Computed values

[r²SCAN] a-GaZnO (Ga:Zn = 1:2), Zn atom (bonded to 4 O at 1.92 to 2.03 Å), defect-free, melt-quenched sample 3 (remark: such values missed their lab check; a learned potential made the glass): ⁶⁷Zn quadrupolar coupling constant C_Q = 20.1 MHz, η (EFG) = 0.38
[r²SCAN] a-InZnO (In:Zn = 1:2), Zn atom (bonded to 4 O; 3.52 Å from the defect) at an O vacancy holding one H (charge +1; as H on metal; the missing O was bonded to 4 Zn; nearest metals Zn at 1.8 Å, Zn at 1.8 Å, Zn at 2.0 Å, Zn at 2.4 Å and Zn at 3.1 Å) (remark: such values missed their lab check; a learned potential made the glass): ⁶⁷Zn quadrupolar coupling constant C_Q = 32.2 MHz, η (EFG) = 0.37
[r²SCAN] amorphous In-Ga-Zn oxide (In:Ga:Zn = 2:1:3), Zn atom (bonded to 4 O at 1.92 to 1.99 Å), defect-free, quenched sample 6 (remark: such values missed their lab check; a learned potential made the glass): ⁶⁷Zn quadrupolar coupling constant C_Q = 11.7 MHz, η (EFG) = 0.82
[r²SCAN] a-GaZnO (Ga:Zn = 1:5), Zn atom (bonded to 3 O at 1.89 to 1.93 Å), defect-free, melt-quenched sample 5 (remark: such values missed their lab check; a learned potential made the glass): ⁶⁷Zn quadrupolar coupling constant C_Q = 52.0 MHz, η (EFG) = 0.23
[LAK on r²SCAN geometries] a-InZnO (In:Zn = 1:5), Zn atom (neighbours O at 1.90, 1.99, 2.03 and 2.06 Å; nearest metal Zn at 2.68 Å; 2.35 Å from the defect) at interstitial H (charge +1; as a hydroxyl; nearest metals Zn at 2.3 Å, Zn at 2.4 Å, In at 2.5 Å, In at 2.7 Å and Zn at 2.9 Å) (remark: such values missed their lab check; a learned potential made the glass): ⁶⁷Zn quadrupolar coupling constant C_Q = -25.8 MHz, η (EFG) = 0.49